Computed values

HSE06 (partly with r²SCAN force constants) + T-matrix and Boltzmann transport run on BN [F4̄3m, no. 216], arsenic in an interstitial position, q = +3, defect density 1×10²⁰ cm⁻³, RTA at 300 K, without phonon-carrier scattering (remark: the same calculation in r2SCAN missed its lab check on dopants that give free carriers; the defect's scattering is probably a little low) finished: frequency below which phonons carry 50% of the heat = 4.6 THz, MFP at the 50% point of the phonon thermal conductivity accumulation function = 580 nm
r²SCAN+rVV10 run on clean Si0.5Ge0.5(001)-2×1, strained to the lattice of Si (−2.0%), reaction C (adatom) + Si (top layer) → C (top layer) + Si (adatom) (an adatom's exchange into the top layer), 2.36 nm² cell (remark: not checked against measurements; one random arrangement of the alloy) finished: energy of the products relative to the reactants = -0.23 eV
r²SCAN run on MoSi2 [I4/mmm], Cr on Mo's site (remark: not checked against measurements) finished: relative formation energy of Cr (most stable site = 0) under extreme Mo-rich conditions, at which a native defect forms at no energy cost = 2.23 eV, relative formation energy of Cr (most stable site = 0) under extreme Si-rich conditions, at which a native defect forms at no energy cost = 0.00 eV, ΔEf relative to the most stable Cr site (midpoint chemical potentials) = 0.00 eV
r²SCAN run on a-InGaZnO₄ (low density, 5.24 g/cc), In atom (with a share of the trapped electrons; neighbours O at 2.10, 2.14, 2.16 and 2.55 Å; nearest metal Ga at 2.70 Å; 3.01 Å from the defect) at interstitial H (charge -1; as a hydroxyl; nearest metals Zn at 2.4 Å, Zn at 2.4 Å, Ga at 2.7 Å, In at 3.0 Å and Zn at 3.4 Å) (remark: such values missed their lab check, which had only other elements; a learned potential made the glass; metals trap two of the electrons, and in HSE06 such forms are almost never as stable as charge +1; includes a lasting rearrangement of the glass) finished: QCC C_Q for In-115 = -307 MHz, η (EFG) = 0.23
LAK on r²SCAN geometries run on amorphous Ga₂O₃ (a-Ga₂O₃), O atom (bonded to 3 Ga; 2.66 Å from the defect) at an O vacancy (charge 0; the missing O was bonded to 4 Ga; nearest metals Ga at 1.5 Å, Ga at 1.8 Å, Ga at 2.3 Å, Ga at 2.3 Å and Ga at 3.4 Å) (remark: such values missed their lab check; a learned potential made the glass) finished: C_Q (e²qQ/h) of ¹⁷O = -3.91 MHz
scalar-relativistic r²SCAN run on isolated I⁰–Xe⁰ atom pair, lowest-energy electronic solution found finished: ΔE from the lowest to the next-lowest electronic configuration found at R = 3.25 Å = 0.57 eV, ΔE from the lowest to the next-lowest electronic configuration found at R = 3.5 Å = 0.32 eV
PBEsol run on GaAs [F4̄3m, no. 216], shear plane (110), shear direction [001], remaining stresses zero finished: Cauchy shear stress τ under 21% shear deformation = 10.4 GPa, Cauchy shear stress τ under 24.5% shear deformation = 11.6 GPa, Cauchy shear stress τ under 28% shear deformation = 12.4 GPa, Cauchy shear stress τ under 29.8% shear deformation = 12.4 GPa
r²SCAN+rVV10 run on AlN(0001) with a mixed 3:1 OH:H₂O termination covering all outermost Al atoms, etch step *Al + *OH + HF(g) + H2O(g) → *Al-F + H2O(g) + H2O(g) (HF turning OH into H2O, with H2O as the proton's relay), 1.00 nm² surface cell (remark: not checked against measurements; other bonds change too; the polar slab has an unscreened field; the surface is metastable, as it has a lower form) finished: energy of the separated products relative to the separated reactants = -0.42 eV, reaction energy from separated reactants to adsorbed products = -1.84 eV, energy cost of releasing both volatile products from the surface into the gas phase = 1.42 eV
rev-vdW-DF2 run on solid Ba(C2H12B2N)2(dme) (C2H12B2N has SMILES [BH3-][N+]([BH3-])(C)C), molecules joined by long bonds, space group P21/c, 4 formula units per primitive cell finished: ρ = 1.383 g cm⁻³, unique-axis cell parameter = 17.208 Å
transition-state theory on r²SCAN+rVV10 run on amorphous TiO₂ surface with an OH density of 4.1 nm⁻², bis(ethylcyclopentadienyl)ruthenium adsorbed on a full inhibitor layer of trimethoxy(propyl)silane (bound by Si(nPr)(OMe)3 + H* → SiC5H13O2* + CH4O; 2.0 per nm²), 1.46 nm² supercell (remark: not checked against measurements; one patch of a glass that a learned potential made; with estimated vibrations) finished: lg(A/s⁻¹) for desorption of the undissociated molecule, T = 250 °C = 18.2
r²SCAN run on Si [Fd-3m], interstitial B at the perfect 60° dislocation, Burgers vector 1/2⟨110⟩, line along ⟨110⟩, glide plane (111), core structure: glide set, with a 5/7 ring and its core atoms paired along the line, one defect per 15.4 Å of line (remark: this method missed its lab check; the clean dislocation would itself be charged) finished: dislocation binding energy with the Fermi level at the middle of the band gap, positive if attractive, defect charge +1 in the bulk and -1 at the dislocation core = 2.30 eV
r²SCAN run on Ru [P6₃/mmc, no. 194], shear plane (0001), shear direction [11̄00], remaining stresses zero finished: Cauchy shear stress τ under 1.4% shear deformation = 2.78 GPa, Cauchy shear stress τ under 3.5% shear deformation = 6.85 GPa, Cauchy shear stress τ under 7% shear deformation = 12.9 GPa, Cauchy shear stress τ under 10.5% shear deformation = 16.9 GPa, Cauchy shear stress τ under 12.2% shear deformation = 17.8 GPa, Cauchy shear stress τ under 14% shear deformation = 17.5 GPa
detailed balance with unit sticking on RPBE//rev-vdW-DF2 run on CH₃N(CH₃)CH₂C(CH₃)O surface species on NiSi(010) with Ni and Si in the outermost layer (axis lengths b < a < c) (remark: the same calculation in rev-vdW-DF2 missed its lab check on binding energies) finished: log10 k_des (s⁻¹) at 200 °C = 9.2, log10 k_des (s⁻¹) at 300 °C = 11.2, log10 k_des (s⁻¹) at 400 °C = 12.6
r²SCAN+rVV10 run on Pca21-phase ZrO₂ doped with 6.25% Gd and 3.12% Ti (cation-site basis) and containing 1.56% compensating O vacancies (O-site basis), σ = 0, single SQS configuration, Zr₂₉Gd₂TiO₆₃ (remark: not checked against measurements) finished: mean electronic dielectric constant = 5.03
transition-state theory on optB88-vdW//r²SCAN+rVV10 run on amorphous Si₃N₄ surface with 4.3 NH₂ nm⁻² and 4.3 NH nm⁻², reaction N-H* + Ru(dmpd)2 → N-Ru(dmpd)* + Hdmpd (Ru(dmpd)2 = bis(2,4-dimethylpentadienyl)ruthenium), supercell area 1.16 nm², p_gas = 10 Pa (remark: not checked against measurements; its edge-sharing tetrahedra may be unusually reactive; one patch of a glass that a learned potential made; the slab has a lower form) finished: Arrhenius activation energy for product desorption into the gas phase at 250 °C = 1.38 eV, common logarithm of k_des in s⁻¹ for the volatile product at 250 °C = 7.0
HSE06 run on corundum (Al₂O₃), defect pair of a carbon atom occupying an aluminum lattice site and a fluorine atom occupying an oxygen lattice site, global-minimum configuration found for each charge state (remark: the supercell may bias an open shell's anisotropy; a charge isn't stable at this strain; not checked against measurements) finished: ΔE_form (+2% biaxial strain, (001) plane, q = +1, EF at VBM) = 386 meV
r²SCAN-D4/SMD//B3LYP-D4 run on Si–O hydrolysis (cluster: Si(OSiH₃)₂Cl-OSiH₃, model for: SiO₂, reagent and solvent: water), associative route in pure H₂O, 3 explicit waters in addition to the reactants (remark: this method missed its lab check) finished: overall free-energy barrier ΔG‡ (25 °C, largest climb from the reactants or any earlier minimum) = 58.6 kJ mol⁻¹, log10 of the Eyring rate constant per bond (s⁻¹) in pure water at 25 °C = 2.5
HSE06 ΔSCF on r²SCAN geometries run on amorphous In-Ga-Zn oxide (In:Ga:Zn = 1:3:2), Ga atom (with a share of the trapped electrons; neighbours O at 1.87, 1.98 and 1.99 Å; nearest metal Ga at 2.53 Å; 1.4 Å from the defect) at an O vacancy (charge 0; the missing O was bonded to 3 Ga; nearest metals Ga at 1.4 Å, Ga at 1.6 Å, Ga at 3.3 Å, Zn at 3.3 Å and Zn at 3.3 Å) (remark: not checked against measurements; a learned potential made the glass) finished: gallium 2p core-level binding energy minus its mean value in the film without defects = -0.38 eV
DD-PBE0 on r²SCAN geometries run on excess Ru atom dissolved in fluorosilicate glass (SiOF) at 7% F, -1 charge state, Fermi level at the middle of the gap, averaged over supercells using the most stable site in each (remark: not checked against measurements; the glass is a bond-switching model) finished: E_sol (ref. free Ru atom) = 2.53 eV
RPBE run on the Σ21 (111) twist grain boundary in fcc Au (remark: the same calculation in r2SCAN missed its lab check; sensitive to the k-points) finished: interfacial energy of the grain boundary = 0.135 J/m²
transition-state theory on rev-vdW-DF2//r²SCAN+rVV10 run on otherwise clean Ge(001)-2×1, with one Sb atom as the first atom's partner in its dimer, reaction H* + H* → H2(g) (recombinative desorption) at neighbouring atoms of two dimers in one row (Ge-H and Ge-H), 2.56 nm² cell (remark: r2SCAN+rVV10 missed its lab check on barriers) finished: base-10 logarithm of the barrier-crossing rate constant in s⁻¹ at 300 °C = 2.3, base-10 logarithm of the barrier-crossing rate constant in s⁻¹ at 400 °C = 3.9, base-10 logarithm of the barrier-crossing rate constant in s⁻¹ at 500 °C = 5.2
harmonic transition-state theory on RPBE//rev-vdW-DF2 run on HI* → H* + I* on I-precovered Rh(111) (6.0 I atoms/nm²), surface cell area 1.01 nm² (remark: the saddle is mainly another motion than the bond's breaking) finished: log10 of the site-normalized backward rate constant in s⁻¹ at unit coverages, 300 °C = 4.2
ωB97M-V/SMD//B3LYP-D4 run on Si–O hydrolysis (cluster: SiF₃-OSi(OSiH₃)₃, model for: SiO₂, reagent and solvent: water), associative route in pure H₂O, 3 explicit waters in addition to the reactants (remark: this method missed its lab check) finished: gas-phase electronic energy component of the Gibbs free energy of activation at 25 °C = 21.1 kJ mol⁻¹, continuum solvation contribution to the Gibbs energy of activation at 25 °C = 19.1 kJ mol⁻¹, ZPE contribution to ΔG‡ at 25 °C = -5.7 kJ mol⁻¹, thermal enthalpy term in the activation free energy at 25 °C = 1.3 kJ mol⁻¹, contribution of the entropy of activation to ΔG‡ at 25 °C (−TΔS‡) = -2.0 kJ mol⁻¹
DD-r²SCAN run on baddeleyite (ZrO₂), vacant oxygen site, global-minimum configuration found for each charge state (remark: not checked against measurements) finished: (+2/+1) defect level above the top of the valence band = 3.98 eV, dε(+2/+1)/dP, referenced to the VBM = -8 meV/GPa, pressure coefficient of the depth of the (+2/+1) charge transition level below the conduction band edge = 10 meV/GPa
transition-state theory on r²SCAN+rVV10 run on amorphous SiO₂ surface with an OH density of 4.1 nm⁻², reaction O-H* + AlCl3 → O-AlCl2* + HCl at a full inhibitor layer of (dimethylamino)trimethylsilane (bound by SiMe3(NMe2) + H* → SiC3H9* + C2H7N; 2.8 per nm²), supercell area 1.45 nm², p_gas = 10 Pa (remark: not checked against measurements; one patch of a glass that a learned potential made; the slab has a lower form; with estimated vibrations) finished: log10 of the first-order pre-exponential factor for reaction of the adsorbed species in s⁻¹ at 250 °C = 13.1, log10 of the rate constant from the adsorbed state in s⁻¹ at 250 °C = 0.9
PBE0-D3(BJ)//ωB97X-D3(BJ) run on dissociative electron capture by gaseous Rh(O)H to give RhH + O⁻ (remark: not checked against measurements) finished: reaction threshold energy from thermochemistry at 0 K = 2.24 eV
r²SCAN with spin–orbit coupling run on Zr2Si [I4/mcm] (remark: not checked against measurements) finished: spin-summed Fermi surface area = 15.8 Å⁻², Fermi velocity averaged over the Fermi surface = 4.96 ×10⁵ m/s, DOS at EF = 0.438 states/(eV atom)
r²SCAN run on HfZrO₄ [Pc, no. 7], defect pair of a carbon atom occupying an oxygen lattice site and hydrogen in an interstitial position, polar orthorhombic phase, Hf and Zr in alternate (001) planes, charge -3, at a 4-fold site of O, C1 symmetry, atom: the defect's H, with 1 Zr, 2 Hf and 5 O as neighbours (remark: the structure may be metastable in r2SCAN) finished: highest local vibrational mode (LVM) frequency with only this atom allowed to move = 1503 cm⁻¹, middle principal Einstein frequency of the atom with the rest of the lattice held fixed = 1256 cm⁻¹, lowest principal Einstein frequency of the atom with the rest of the lattice held fixed = 1027 cm⁻¹
PW6B95-D3(BJ)//ωB97X-D3(BJ) run on pre-reactive complex in the gas-phase reaction of MoO₂Br₂ with Si(CH₃)(OSiH₃)₃ to give MoO(OSi(OSiH₃)₃)(CH₃)Br₂, singlet; second reactant: a molecular model of a methyl; surface modeled: a low-k organosilicate (remark: not checked against measurements) finished: H_rel (298 K, separated reactants as zero) = -37.0 kJ mol⁻¹
r²SCAN+rVV10 run on amorphous HfO₂ surface with an OH density of 6.7 nm⁻², reaction [CHO2]* + HfCp(NMe2)3 → NMe2* + [CHO2]Hf(C5H5)(NMe2)2* (HfCp(NMe2)3 = (cyclopentadienyl)tris(dimethylamido)hafnium) at a full inhibitor layer of HCOOH (bound by HCOOH + OH* → CHO2* + H2O; 6.7 per nm²), less one molecule per cell,, 1.19 nm² supercell (remark: not checked against measurements; one patch of a glass that a learned potential made) finished: ΔEr for forming the adsorbed products from the non-interacting reactants = -1.26 eV
PBE0-D3(BJ)//ωB97X-D3(BJ) run on gas-phase ligand exchange Cu(dmap)2 + AlH3 → CuH(dmap) + AlH2(dmap), dmap: 1-dimethylamino-2-propoxide (remark: not checked against measurements; the saddle lies below the separated products) finished: doublet TS enthalpy relative to isolated reactants (T = 298 K) = -179.7 kJ mol⁻¹
r²SCAN-D4//ωB97X-D3(BJ) run on gas-phase reaction e + MoOF₄ → MoOF₃ + F⁺ + 2e (remark: not checked against measurements) finished: reaction threshold energy from thermochemistry at 0 K = 22.28 eV